{"compound": "SrCa4Bi2O2", "space_group": "Pmm2, orthorhombic", "method": "MS2", "remark": "doubtful: it includes the strain energy of another functional's geometry", "energy of mixing from Sr5Bi2O2 and Ca5Bi2O2 in the P4/mmm structure [meV/atom]": 9.214}